Computed values

PET-OMAD-S (machine-learned potential) predicts that tetragonal Cd5S4Se (I-4, No. 82) has an elastic tensor component C44 of 23.28 GPa, a ν_VRH of 0.377, a longitudinal acoustic velocity (polycrystalline average) of 3.967 km s⁻¹, a S-wave velocity of the polycrystalline material of 1.761 km s⁻¹ and a Debye temperature derived from elastic moduli of 201.3 K.
DFT (PBEsol) gives tetragonal CuYTe2 (I-42d, No. 122) an elastic tensor component C44 of 5.91 GPa.
PET-OMat-S (machine-learned potential) gives tetragonal La2CuZnAl6 (P4mm, No. 99) an elastic tensor component C44 of 61.69 GPa, a ν_VRH of 0.233, a longitudinal acoustic velocity (polycrystalline average) of 5.489 km s⁻¹, a S-wave velocity of the polycrystalline material of 3.239 km s⁻¹ and a Debye temperature derived from elastic moduli of 392.6 K.
PET-OMat-S (machine-learned potential) gives tetragonal Cd3SnTe4 (I-42m, No. 121) (remark: doubtful: the cell is unstable against strain in DFT) an elastic tensor component C44 of 6.17 GPa, a ν_VRH of 0.404, a longitudinal acoustic velocity (polycrystalline average) of 2.813 km s⁻¹, a S-wave velocity of the polycrystalline material of 1.130 km s⁻¹ and a Debye temperature derived from elastic moduli of 112.3 K.
PET-OMat-S (machine-learned potential) gives BaIr2Sb2 (I4/mmm) an elastic tensor component C44 of 22.89 GPa, a ν_VRH of 0.331, a longitudinal acoustic velocity (polycrystalline average) of 2.997 km s⁻¹, a S-wave velocity of the polycrystalline material of 1.508 km s⁻¹ and a Debye temperature derived from elastic moduli of 170.6 K.
MACE-MPA-0 (machine-learned potential) gives hexagonal Zr3Ti3Ge2P (P-62m, No. 189) an elastic tensor component C44 of 113.1 GPa, a ν_VRH of 0.246, a longitudinal acoustic velocity (polycrystalline average) of 6.484 km s⁻¹, a S-wave velocity of the polycrystalline material of 3.762 km s⁻¹ and a Debye temperature derived from elastic moduli of 478.7 K.
DFT (PBEsol) gives B2 LuZn (Pm-3m) an elastic tensor component C44 of 58.89 GPa, a ν_VRH of 0.265, a longitudinal acoustic velocity (polycrystalline average) of 3.650 km s⁻¹, a S-wave velocity of the polycrystalline material of 2.063 km s⁻¹ and a Debye temperature derived from elastic moduli of 250.6 K.
PET-OMat-S (machine-learned potential) gives rhombohedral InGa3Al4Sb8 (R3m, No. 160) an elastic tensor component C44 of 23.68 GPa, a ν_VRH of 0.255, an empirical-model Hv of 3.979 GPa, a longitudinal acoustic velocity (polycrystalline average) of 4.118 km s⁻¹, a S-wave velocity of the polycrystalline material of 2.362 km s⁻¹ and a Debye temperature derived from elastic moduli of 249.0 K.
PET-OMAD-S (machine-learned potential) predicts that Ti2RhPdGa2 (P-6m2) has an elastic tensor component C44 of 14.61 GPa, a ν_VRH of 0.389, a longitudinal acoustic velocity (polycrystalline average) of 4.912 km s⁻¹, a S-wave velocity of the polycrystalline material of 2.096 km s⁻¹ and a Debye temperature derived from elastic moduli of 289.1 K.
PET-MAD-S 1.6 (machine-learned potential) gives tetragonal MgScTi (I4mm, No. 107) an elastic tensor component C44 of 50.84 GPa, a ν_VRH of 0.281, a longitudinal acoustic velocity (polycrystalline average) of 5.628 km s⁻¹, a S-wave velocity of the polycrystalline material of 3.107 km s⁻¹ and a Debye temperature derived from elastic moduli of 371.6 K.
PET-OMat-S (machine-learned potential) gives CdAl4As4Se (R3m) an elastic tensor component C44 of 28.98 GPa, a ν_VRH of 0.269, a longitudinal acoustic velocity (polycrystalline average) of 5.135 km s⁻¹, a S-wave velocity of the polycrystalline material of 2.886 km s⁻¹ and a Debye temperature derived from elastic moduli of 328.8 K.
PET-OMAD-S (machine-learned potential) gives In5Ga2P7 (I-4m2) an elastic tensor component C44 of 44.56 GPa, a ν_VRH of 0.290, an empirical-model Hv of 5.076 GPa, a longitudinal acoustic velocity (polycrystalline average) of 4.952 km s⁻¹, a S-wave velocity of the polycrystalline material of 2.694 km s⁻¹ and a Debye temperature derived from elastic moduli of 311.0 K.